Calculated properties

When InMgBa in P4/nmm is calculated with r²SCAN, the plasma frequency is 3.31 eV, the rms Fermi velocity is 4.85 ×10⁵ m/s, the resistivity times mean free path is 22.7 ×10⁻¹⁶ Ω m², the lowest plasma frequency is 1.00 eV, the highest plasma frequency is 3.99 eV and the resistivity times mean free path along best axis is 15.6 ×10⁻¹⁶ Ω m².
When BiMgBa2Sb in Cmc21 is calculated with r2SCAN+rVV10, the electrons per atom (filled shells, Ba 5p) is 6.0, the band centre from the valence band top (filled shells, Ba 5p) is -13.46 eV, the electrons per atom (filled shells, Bi 6s) is 1.8, the band centre from the valence band top (filled shells, Bi 6s) is -9.79 eV, the electrons per atom (filled shells, Bi 6p) is 4.9 and the band centre from the valence band top (filled shells, Bi 6p) is -1.20 eV.
When In3Nb2Ti3 in Immm is calculated with r²SCAN, the net magnetic moment is 0.00 μB per atom.
When Al2Mg in Fd-3m is calculated with r²SCAN, the mean Bader basin volume (Mg) is 7.1 Å³ and the mean Bader basin volume (Al) is 24.0 Å³.